HSE06 run on Ti2Zr2MoC5 in R3m, neutral Zr-on-Mo antisite, 40-atom cell finished: DOS within ~0.4 eV of EF = 0.173 states/eV per atom
r²SCAN run on CuMoTiZr in F-43m, Ti_Mo⁰ center, 32-site supercell finished: DOS within ~0.4 eV of EF = 0.786 states/eV per atom
SCAN+rVV10 run on Al6CrTi in P4/mmm, V_Cr⁰ center, 32-site supercell finished: DOS within ~0.4 eV of EF = 0.342 states/eV per atom, electron spin polarization in an energy window around EF = -18.87 %, M_tot per cell = 5.024 μ_B, largest single-site spin moment (m_max) = 2.795 μ_B
HSE06 run on hexagonal Cu3P finished: DOS within ~0.4 eV of EF = 0.080 states/eV per atom
vdW-DF2 run on ordered TiNiGe0.75Si0.25 in Pm, Au_Ni center (site 1 of 4), sublattice concentration 1/8 finished: DOS within ~0.4 eV of EF = 0.598 states/eV per atom
r²SCAN run on Zr6CO2 in P-31m finished: DOS within ~0.4 eV of EF = 0.766 states/eV per atom, GH = 70.69 GPa, isotropic Young's modulus in the Voigt–Reuss–Hill (VRH) scheme = 185.7 GPa, C11 = 276.5 GPa, C12 = 117.9 GPa, C13 = 104.8 GPa
PBEsol run on Al4Pt3Sr2Ge in P-4m2, In_Ge center, sublattice concentration 1/4 finished: DOS within ~0.4 eV of EF = 0.493 states/eV per atom
LDA run on alpha-Cu3V2O8 in P-1, Co substituting for V, 1 in 4 finished: DOS within ~0.4 eV of EF = 0.454 states/eV per atom, M_tot per cell = 0.007 μ_B, largest single-site spin moment (m_max) = 0.009 μ_B
LDA run on Cu3InO2 in Ibam finished: DOS within ~0.4 eV of EF = 0.136 states/eV per atom
LDA run on AlMoN2 in P3m1 finished: DOS within ~0.4 eV of EF = 0.601 states/eV per atom
r²SCAN run on InNiGe in F-43m, neutral Ge-on-In antisite, 24-atom cell finished: DOS within ~0.4 eV of EF = 0.365 states/eV per atom
r2SCAN-L run on Th7Te12 in P-6, C_i⁰ center, 38-site supercell finished: DOS within ~0.4 eV of EF = 0.265 states/eV per atom
PBEsol run on BiGaCdTe in Cm finished: DOS within ~0.4 eV of EF = 0.069 states/eV per atom, GH = 17.76 GPa, isotropic Young's modulus in the Voigt–Reuss–Hill (VRH) scheme = 46.56 GPa, ν (Hill average) = 0.311, polycrystalline P-wave velocity = 3.144 km/s, vt (polycrystal) = 1.647 km/s
r2SCAN+D3(BJ)-ATM run on Ba2TaAs3 in Cmcm, neutral Cu interstitial, 24-atom cell finished: DOS within ~0.4 eV of EF = 0.238 states/eV per atom
r²SCAN run on TiAlO3 in Pnma finished: DOS within ~0.4 eV of EF = 0.225 states/eV per atom, electron spin polarization in an energy window around EF = 99.94 %, largest single-site spin moment (m_max) = 0.923 μ_B
PBEsol run on Sn3Pt12Ti in P4/mmm, Ga_Sn center (site 1 of 2), sublattice concentration 1/6 finished: DOS within ~0.4 eV of EF = 0.382 states/eV per atom